Simulation summary

Calculations on a free-standing 0.22 nm thick (0001) film of Os [P63/mmc] (1 atomic layer, 300 K, current along [1-100]) with r2SCAN (remark: not checked against measurements; the relaxation wasn't fully converged; magnetic here, unlike the bulk, perhaps spuriously; functionals differ widely on its moments; a lower magnetic state may have been missed) yield a G$_{ball}$/W of 9.03 G₀/nm, a Sharvin conductance per unit area of 3.24 ×10¹⁵ S/m², a ballistic conductance per unit area relative to bulk of 2.88, a conductivity relative to bulk at the same constant relaxation time of 3.31 and a relative contribution of the majority spin channel to the total ballistic conductance of 43 %. With RPBE on rescaled r2SCAN geometries, we obtain for a free-standing 0.19 nm thick (0001) film of Pd2Si [P-62m] (1 atomic layer, both faces Pd/Si-terminated and cut 1.75 Å above the next Pd/Si layer, 300 K, current along [1-100]) (remark: not checked against measurements) a ballistic conductance per unit width at E − E$_{F}$ = -0.2 eV of 2.29 G₀/nm, a ballistic conductance per unit width at E − E$_{F}$ = -0.1 eV of 2.54 G₀/nm, a ballistic conductance per unit width at E − E$_{F}$ = +0.1 eV of 3.49 G₀/nm and a ballistic conductance per unit width at E − E$_{F}$ = +0.2 eV of 3.83 G₀/nm. Calculations on a free-standing (111) slab, 1.84 nm thick, of cobalt disilicide [Fm-3m, cubic] (18-atomic-layer slab, both surfaces Si-terminated, unrelaxed spacing of 0.77 Å to the subsurface Co layer, ordered F adlayer (8.2 atoms/nm²) on the top surface, T = 300 K, transport along [10-1]) with r2SCAN (remark: not checked against measurements; partly reconstructed from the ideal cut) yield a G$_{ball}$/W of 17.3 G₀/nm, a Sharvin conductance per unit area of 0.727 ×10¹⁵ S/m², a ballistic conductance per unit area relative to bulk of 0.910, a conductivity relative to bulk at the same constant relaxation time of 0.775 and a fraction of the adsorbate-free film's ballistic conductance along the same lattice direction of 0.889. With r2SCAN, we obtain for a free-standing (111) slab, 2.27 nm thick, of copper [Fm-3m, cubic] (11 ML, T = 300 K, I ∥ [1-21]) (remark: not checked against measurements) a G$_{ball}$/W of 32.2 G₀/nm, a Sharvin conductance per unit area of 1.10 ×10¹⁵ S/m², a ballistic conductance per unit area relative to bulk of 0.975 and a conductivity relative to bulk at the same constant relaxation time of 0.945. With RPBE on rescaled r2SCAN geometries, we obtain for a free-standing 2.97 nm thick (101) film of WSi2 [I4/mmm] (30 atomic layers, both faces Si-terminated and cut 0.99 Å above the next W layer, 300 K, current along [010]) (remark: not checked against measurements) a ballistic conductance per unit width at E − E$_{F}$ = -0.2 eV of 14.9 G₀/nm, a ballistic conductance per unit width at E − E$_{F}$ = -0.1 eV of 12.2 G₀/nm, a ballistic conductance per unit width at E − E$_{F}$ = +0.1 eV of 8.82 G₀/nm and a ballistic conductance per unit width at E − E$_{F}$ = +0.2 eV of 7.51 G₀/nm. Calculations on a free-standing (0001) slab, 1.49 nm thick, of elemental ruthenium [P6$_{3}$/mmc, hexagonal] (7 ML, T = 300 K, I ∥ [11-20]) with PBEsol on rescaled r2SCAN geometries (remark: not checked against measurements) yield a ballistic conductance per unit width at E − E$_{F}$ = -0.2 eV of 29.6 G₀/nm, a ballistic conductance per unit width at E − E$_{F}$ = -0.1 eV of 31.4 G₀/nm, a ballistic conductance per unit width at E − E$_{F}$ = +0.1 eV of 29.8 G₀/nm and a ballistic conductance per unit width at E − E$_{F}$ = +0.2 eV of 30.0 G₀/nm. With RPBE on rescaled PBEsol geometries, we obtain for a free-standing 1.06 nm thick (10-10) film of Co [P63/mmc] (10 atomic layers, both faces Co-terminated and cut 0.71 Å above the next layer, 300 K, current along [1-210]) (remark: not checked against measurements) a ballistic conductance per unit width at E − E$_{F}$ = -0.2 eV of 16.6 G₀/nm, a ballistic conductance per unit width at E − E$_{F}$ = -0.1 eV of 16.4 G₀/nm, a ballistic conductance per unit width at E − E$_{F}$ = +0.1 eV of 16.2 G₀/nm and a ballistic conductance per unit width at E − E$_{F}$ = +0.2 eV of 17.1 G₀/nm. With RPBE on rescaled r2SCAN geometries, we obtain for a free-standing (110) slab, 1.21 nm thick, of nickel monoaluminide [Pm-3m, cubic] (6 layers of atoms, upper face decorated with ordered oxygen adatoms (8.6 nm⁻²), J ∥ [1-10], T = 300 K) (remark: not checked against measurements) a G$_{ball}$/W of 7.70 G₀/nm, a Sharvin conductance per unit area of 0.483 ×10¹⁵ S/m², a ballistic conductance per unit area relative to bulk of 0.484, a conductivity relative to bulk at the same constant relaxation time of 0.328 and a fraction of the adsorbate-free film's ballistic conductance along the same lattice direction of 0.554. Calculations on a free-standing (111) slab, 5.07 nm thick, of aluminium [Fm-3m, cubic] (22 ML, T = 300 K, I ∥ [10-1]) with RPBE on rescaled r2SCAN geometries (remark: not checked against measurements) yield a ballistic conductance per unit width at E − E$_{F}$ = -0.2 eV of 77.3 G₀/nm, a ballistic conductance per unit width at E − E$_{F}$ = -0.1 eV of 77.2 G₀/nm, a ballistic conductance per unit width at E − E$_{F}$ = +0.1 eV of 77.7 G₀/nm and a ballistic conductance per unit width at E − E$_{F}$ = +0.2 eV of 78.0 G₀/nm. With RPBE on rescaled r2SCAN geometries, we obtain for a free-standing (110) slab, 1.13 nm thick, of copper dialuminide [I4/mcm, tetragonal] (11-atomic-layer slab, both surfaces Al-terminated, unrelaxed spacing of 0.77 Å to the subsurface Cu layer, T = 300 K, transport along [1-1-1]) (remark: not checked against measurements) a ballistic conductance per unit width at E − E$_{F}$ = -0.2 eV of 14.6 G₀/nm, a ballistic conductance per unit width at E − E$_{F}$ = -0.1 eV of 13.4 G₀/nm, a ballistic conductance per unit width at E − E$_{F}$ = +0.1 eV of 13.6 G₀/nm and a ballistic conductance per unit width at E − E$_{F}$ = +0.2 eV of 13.8 G₀/nm. With RPBE on rescaled r2SCAN geometries, we obtain for a free-standing (100) slab, 1.1 nm thick, of cobalt monosilicide [P2$_{1}$3, cubic] (20 atomic planes, top and bottom Co/Si-terminated and truncated 0.87 Å above the next Co/Si plane, ordered O adatoms on the top face at a coverage of 5.2 nm⁻², 300 K, in-plane transport along the better-conducting <100> axis) (remark: not checked against measurements; another spin state competes) a ballistic conductance per unit width at E − E$_{F}$ = -0.2 eV of 3.29 G₀/nm, a ballistic conductance per unit width at E − E$_{F}$ = -0.1 eV of 3.01 G₀/nm, a ballistic conductance per unit width at E − E$_{F}$ = +0.1 eV of 3.40 G₀/nm and a ballistic conductance per unit width at E − E$_{F}$ = +0.2 eV of 3.14 G₀/nm. Calculations on a free-standing (100) slab, 2.96 nm thick, of cobalt monoaluminide [Pm-3m, cubic] (21 atomic layers, Al-terminated on both sides, T = 300 K, transport along [011]) with RPBE on rescaled PBEsol geometries (remark: not checked against measurements) yield a ballistic conductance per unit width at E − E$_{F}$ = -0.2 eV of 15.2 G₀/nm, a ballistic conductance per unit width at E − E$_{F}$ = -0.1 eV of 15.7 G₀/nm, a ballistic conductance per unit width at E − E$_{F}$ = +0.1 eV of 22.0 G₀/nm and a ballistic conductance per unit width at E − E$_{F}$ = +0.2 eV of 31.9 G₀/nm. Calculations on a free-standing (100) slab, 1.1 nm thick, of molybdenum [Im-3m, cubic] (7 ML, T = 300 K, I ∥ [001]) with PBEsol on rescaled r2SCAN geometries (remark: not checked against measurements; functionals differ widely on its moments) yield a ballistic conductance per unit width at E − E$_{F}$ = -0.2 eV of 11.3 G₀/nm, a ballistic conductance per unit width at E − E$_{F}$ = -0.1 eV of 13.9 G₀/nm, a ballistic conductance per unit width at E − E$_{F}$ = +0.1 eV of 15.1 G₀/nm and a ballistic conductance per unit width at E − E$_{F}$ = +0.2 eV of 14.4 G₀/nm. With RPBE on rescaled r2SCAN geometries, we obtain for a free-standing (001) slab, 0.84 nm thick, of nickel monosilicide [Pnma, orthorhombic] (12-atomic-layer slab, both surfaces Si-terminated, unrelaxed spacing of 0.59 Å to the subsurface Ni layer, ordered O adlayer (5.9 atoms/nm²) on the top surface, T = 300 K, transport along [010]) (remark: not checked against measurements) a G$_{ball}$/W of 5.67 G₀/nm, a Sharvin conductance per unit area of 0.517 ×10¹⁵ S/m², a ballistic conductance per unit area relative to bulk of 0.918 and a conductivity relative to bulk at the same constant relaxation time of 0.653. Calculations on a free-standing (111) slab, 1.76 nm thick, of elemental rhodium [Fm-3m, cubic] (8 layers of atoms, upper face decorated with ordered fluorine adatoms (8 nm⁻²), J ∥ [10-1], T = 300 K) with r2SCAN (remark: not checked against measurements) yield a G$_{ball}$/W of 36.1 G₀/nm, a Sharvin conductance per unit area of 1.59 ×10¹⁵ S/m², a ballistic conductance per unit area relative to bulk of 0.688 and a conductivity relative to bulk at the same constant relaxation time of 0.479. Calculations on a free-standing (001) slab, 0.21 nm thick, of titanium disilicide [Fddd, orthorhombic] (1-atomic-layer slab, current parallel to [1-10] at 300 K, shortest axis a, longest axis c) with r2SCAN (remark: not checked against measurements; magnetic here, unlike the bulk, perhaps spuriously) yield a ballistic conductance per unit width at E − E$_{F}$ = -0.2 eV of 2.69 G₀/nm, a ballistic conductance per unit width at E − E$_{F}$ = -0.1 eV of 2.61 G₀/nm, a ballistic conductance per unit width at E − E$_{F}$ = +0.1 eV of 2.66 G₀/nm and a ballistic conductance per unit width at E − E$_{F}$ = +0.2 eV of 3.29 G₀/nm. Calculations on a free-standing (111) slab, 0.67 nm thick, of iridium [Fm-3m, cubic] (3 ML, T = 300 K, I ∥ [1-21]) with PBEsol on rescaled r2SCAN geometries (remark: not checked against measurements) yield a ballistic conductance per unit width at E − E$_{F}$ = -0.2 eV of 18.0 G₀/nm, a ballistic conductance per unit width at E − E$_{F}$ = -0.1 eV of 17.8 G₀/nm, a ballistic conductance per unit width at E − E$_{F}$ = +0.1 eV of 17.4 G₀/nm and a ballistic conductance per unit width at E − E$_{F}$ = +0.2 eV of 16.9 G₀/nm. Calculations on a free-standing 1.05 nm thick (110) film of RuAl [Pm-3m] (5 atomic layers, with 7.9 H atoms/nm² adsorbed in an ordered layer on the top face, 300 K, current along [001]) with RPBE on rescaled r2SCAN geometries (remark: not checked against measurements; functionals differ widely on its moments) yield a ballistic conductance per unit width at E − E$_{F}$ = -0.2 eV of 14.7 G₀/nm, a ballistic conductance per unit width at E − E$_{F}$ = -0.1 eV of 14.9 G₀/nm, a ballistic conductance per unit width at E − E$_{F}$ = +0.1 eV of 13.6 G₀/nm and a ballistic conductance per unit width at E − E$_{F}$ = +0.2 eV of 13.3 G₀/nm. With r2SCAN on rescaled PBEsol geometries, we obtain for a free-standing (111) slab, 2.94 nm thick, of platinum [Fm-3m, cubic] (13 ML, T = 300 K, I ∥ [1-21]) (remark: not checked against measurements) a G$_{ball}$/W of 64.9 G₀/nm, a Sharvin conductance per unit area of 1.70 ×10¹⁵ S/m², a ballistic conductance per unit area relative to bulk of 0.825 and a conductivity relative to bulk at the same constant relaxation time of 0.714. Calculations on a free-standing 2.18 nm thick (111) film of NiSi2 [Fm-3m] (21 atomic layers, both faces Si-terminated and cut 0.78 Å above the next Ni layer, 300 K, current along [10-1]) with RPBE on rescaled r2SCAN geometries (remark: not checked against measurements) yield a ballistic conductance per unit width at E − E$_{F}$ = -0.2 eV of 12.8 G₀/nm, a ballistic conductance per unit width at E − E$_{F}$ = -0.1 eV of 13.6 G₀/nm, a ballistic conductance per unit width at E − E$_{F}$ = +0.1 eV of 15.6 G₀/nm and a ballistic conductance per unit width at E − E$_{F}$ = +0.2 eV of 16.8 G₀/nm. Calculations on a free-standing (100) slab, 1.82 nm thick, of elemental tantalum [Im-3m, cubic] (11 ML, T = 300 K, I ∥ [001]) with PBEsol on rescaled r2SCAN geometries (remark: not checked against measurements) yield a ballistic conductance per unit width at E − E$_{F}$ = -0.2 eV of 34.6 G₀/nm, a ballistic conductance per unit width at E − E$_{F}$ = -0.1 eV of 34.0 G₀/nm, a ballistic conductance per unit width at E − E$_{F}$ = +0.1 eV of 24.8 G₀/nm and a ballistic conductance per unit width at E − E$_{F}$ = +0.2 eV of 23.0 G₀/nm. With PBEsol on rescaled r2SCAN geometries, we obtain for a free-standing (100) slab, 0.52 nm thick, of niobium monoarsenide [I4$_{1}$md, tetragonal] (3 ML, T = 300 K, I ∥ [010]) (remark: not checked against measurements) a G$_{ball}$/W of 3.02 G₀/nm, a Sharvin conductance per unit area of 0.454 ×10¹⁵ S/m², a ballistic conductance per unit area relative to bulk of 8.36, a conductivity relative to bulk at the same constant relaxation time of 3.40 and a relative contribution of the majority spin channel to the total ballistic conductance of 51 %. With PBEsol on rescaled r2SCAN geometries, we obtain for a free-standing (110) slab, 0.64 nm thick, of IrAl [Pm-3m, cubic] (3 layers of atoms, upper face decorated with ordered chlorine adatoms (7.9 nm⁻²), J ∥ [001], T = 300 K) (remark: not checked against measurements; the adsorbed atoms are so close that they probably repel and overlap) a ballistic conductance per unit width at E − E$_{F}$ = -0.2 eV of 7.93 G₀/nm, a ballistic conductance per unit width at E − E$_{F}$ = -0.1 eV of 7.84 G₀/nm, a ballistic conductance per unit width at E − E$_{F}$ = +0.1 eV of 6.51 G₀/nm and a ballistic conductance per unit width at E − E$_{F}$ = +0.2 eV of 6.24 G₀/nm. With RPBE on rescaled r2SCAN geometries, we obtain for a free-standing (100) slab, 0.56 nm thick, of platinum monosilicide [Pnma, orthorhombic] (8-atomic-layer slab, both surfaces Si-terminated, unrelaxed spacing of 0.96 Å to the subsurface Pt layer, T = 300 K, transport along [001]) (remark: not checked against measurements) a ballistic conductance per unit width at E − E$_{F}$ = -0.2 eV of 6.38 G₀/nm, a ballistic conductance per unit width at E − E$_{F}$ = -0.1 eV of 6.36 G₀/nm, a ballistic conductance per unit width at E − E$_{F}$ = +0.1 eV of 3.41 G₀/nm and a ballistic conductance per unit width at E − E$_{F}$ = +0.2 eV of 2.77 G₀/nm. Calculations on a free-standing 0.7 nm thick (110) film of Nb [Im-3m] (3 atomic layers, 300 K, current along [1-1-1]) with PBEsol + non-self-consistent spin-orbit coupling on rescaled r2SCAN geometries (remark: not checked against measurements) yield a ballistic conductance per unit width at E − E$_{F}$ = -0.2 eV of 13.6 G₀/nm, a ballistic conductance per unit width at E − E$_{F}$ = -0.1 eV of 13.5 G₀/nm, a ballistic conductance per unit width at E − E$_{F}$ = +0.1 eV of 13.5 G₀/nm and a ballistic conductance per unit width at E − E$_{F}$ = +0.2 eV of 13.4 G₀/nm. Calculations on a free-standing (100) slab, 2.96 nm thick, of titanium(III) nitride [Fm-3m, cubic] (14 ML, T = 300 K, I ∥ [011]) with PBEsol on rescaled r2SCAN geometries (remark: not checked against measurements) yield a ballistic conductance per unit width at E − E$_{F}$ = -0.2 eV of 43.3 G₀/nm, a ballistic conductance per unit width at E − E$_{F}$ = -0.1 eV of 44.2 G₀/nm, a ballistic conductance per unit width at E − E$_{F}$ = +0.1 eV of 47.8 G₀/nm and a ballistic conductance per unit width at E − E$_{F}$ = +0.2 eV of 49.4 G₀/nm. Calculations on a free-standing (110) slab, 0.68 nm thick, of moly disilicide [I4/mmm, tetragonal] (3 layers of atoms, upper face decorated with ordered fluorine adatoms (5.6 nm⁻²), J ∥ [1-1-1], T = 300 K) with PBEsol on rescaled r2SCAN geometries (remark: not checked against measurements) yield a G$_{ball}$/W of 4.84 G₀/nm, a Sharvin conductance per unit area of 0.553 ×10¹⁵ S/m², a ballistic conductance per unit area relative to bulk of 3.55, a conductivity relative to bulk at the same constant relaxation time of 2.08 and a fraction of the adsorbate-free film's ballistic conductance along the same lattice direction of 0.901. With PBEsol on rescaled r2SCAN geometries, we obtain for a free-standing (100) slab, 1.86 nm thick, of gold [Fm-3m, cubic] (9 ML, T = 300 K, I ∥ [011]) (remark: not checked against measurements) a ballistic conductance per unit width at E − E$_{F}$ = -0.2 eV of 20.8 G₀/nm, a ballistic conductance per unit width at E − E$_{F}$ = -0.1 eV of 20.7 G₀/nm, a ballistic conductance per unit width at E − E$_{F}$ = +0.1 eV of 21.6 G₀/nm and a ballistic conductance per unit width at E − E$_{F}$ = +0.2 eV of 22.1 G₀/nm. Calculations on a free-standing (100) slab, 0.52 nm thick, of tantalum monoarsenide [I4$_{1}$md, tetragonal] (3 ML, T = 300 K, I ∥ [010]) with r2SCAN (remark: not checked against measurements) yield a G$_{ball}$/W of 2.64 G₀/nm, a Sharvin conductance per unit area of 0.396 ×10¹⁵ S/m², a ballistic conductance per unit area relative to bulk of 9.70 and a conductivity relative to bulk at the same constant relaxation time of 4.69. Calculations on a free-standing (110) slab, 0.42 nm thick, of titanium monoaluminide [P4/mmm, tetragonal] (indices of the four-atom cell, 3 atomic layers, both faces Al-terminated, 300 K, current along [1-10]) with PBEsol on rescaled r2SCAN geometries (remark: not checked against measurements) yield a ballistic conductance per unit width at E − E$_{F}$ = -0.2 eV of 5.99 G₀/nm, a ballistic conductance per unit width at E − E$_{F}$ = -0.1 eV of 4.86 G₀/nm, a ballistic conductance per unit width at E − E$_{F}$ = +0.1 eV of 4.61 G₀/nm and a ballistic conductance per unit width at E − E$_{F}$ = +0.2 eV of 4.63 G₀/nm. Calculations on a free-standing (110) slab, 1.05 nm thick, of rhodium aluminide [Pm-3m, cubic] (5 layers of atoms, upper face decorated with ordered oxygen adatoms (8 nm⁻²), J ∥ [001], T = 300 K) with RPBE on rescaled r2SCAN geometries (remark: not checked against measurements) yield a ballistic conductance per unit width at E − E$_{F}$ = -0.2 eV of 8.67 G₀/nm, a ballistic conductance per unit width at E − E$_{F}$ = -0.1 eV of 9.03 G₀/nm, a ballistic conductance per unit width at E − E$_{F}$ = +0.1 eV of 8.24 G₀/nm and a ballistic conductance per unit width at E − E$_{F}$ = +0.2 eV of 8.35 G₀/nm. With PBEsol + non-self-consistent spin-orbit coupling on rescaled r2SCAN geometries, we obtain for a free-standing (0001) slab, 1.85 nm thick, of tungsten monocarbide [P-6m2, hexagonal] (13 atomic layers, W-terminated on both sides, T = 300 K, transport along [11-20]) (remark: not checked against measurements) a G$_{ball}$/W of 8.88 G₀/nm, a Sharvin conductance per unit area of 0.374 ×10¹⁵ S/m², a ballistic conductance per unit area relative to bulk of 1.25 and a conductivity relative to bulk at the same constant relaxation time of 1.25.